compound	symmetry	functional	result
Mg2ZnGa2	I4/mmm	r²SCAN	hyperbolic window width ΔE 0.00 eV; chroma √(a*² + b*²) 1; L* value 95; CIELAB a* -1; colour coordinate b* -1; smallest eigenvalue of the plasma frequency tensor 6.74 eV
Na4In2H	Cmmm	r²SCAN+rVV10	hyperbolic window width ΔE 0.37 eV; chroma √(a*² + b*²) 10; L* value 67; CIELAB a* 1; colour coordinate b* -10; smallest eigenvalue of the plasma frequency tensor 0.90 eV
W2NiB2	Immm	r²SCAN	hyperbolic window width ΔE 0.00 eV; chroma √(a*² + b*²) 5; L* value 78; CIELAB a* -2; colour coordinate b* 4; smallest eigenvalue of the plasma frequency tensor 3.42 eV
YRe2AlC	Cmcm	r²SCAN	hyperbolic window width ΔE 0.00 eV; chroma √(a*² + b*²) 7; L* value 76; CIELAB a* 4; colour coordinate b* 5; smallest eigenvalue of the plasma frequency tensor 3.17 eV
MgAgAl	Amm2	r²SCAN	hyperbolic window width ΔE 0.00 eV; chroma √(a*² + b*²) 1; L* value 89; CIELAB a* 1; colour coordinate b* 0.00; smallest eigenvalue of the plasma frequency tensor 4.36 eV
Li2Sr5O5	R3m	r²SCAN	hyperbolic window width ΔE 0.33 eV; chroma √(a*² + b*²) 17; L* value 36; CIELAB a* -16; colour coordinate b* 6; solar absorptivity of a planar surface 82 %
SrPd5	P6/mmm	r²SCAN	hyperbolic window width ΔE 0.00 eV; chroma √(a*² + b*²) 3; L* value 82; CIELAB a* 2; colour coordinate b* 3; smallest eigenvalue of the plasma frequency tensor 4.27 eV
PdInPb	F-43m	r²SCAN	hyperbolic window width ΔE 0.00 eV; chroma √(a*² + b*²) 4; L* value 90; CIELAB a* -2; colour coordinate b* 3; smallest eigenvalue of the plasma frequency tensor 7.15 eV
LuAlB4	Pbam	r²SCAN	hyperbolic window width ΔE 0.07 eV; chroma √(a*² + b*²) 4; L* value 74; CIELAB a* 2; colour coordinate b* 3; smallest eigenvalue of the plasma frequency tensor 3.22 eV
YCuAs2	P4/nmm	r²SCAN	hyperbolic window width ΔE 0.99 eV; chroma √(a*² + b*²) 7; L* value 71; CIELAB a* 6; colour coordinate b* 3; smallest eigenvalue of the plasma frequency tensor 1.19 eV
ordered PtGa0.5Al1.5	P-4m2	r²SCAN+rVV10	hyperbolic window width ΔE 0.00 eV; chroma √(a*² + b*²) 23; L* value 93; CIELAB a* -6; colour coordinate b* 22; smallest eigenvalue of the plasma frequency tensor 7.45 eV
yttrium hexaboride (YB6)	Pm-3m	r²SCAN	hyperbolic window width ΔE 0.00 eV; smallest eigenvalue of the plasma frequency tensor 5.88 eV; quasi-static Q_LSPR (−ε_1/ε_2) at 532 nm 0.00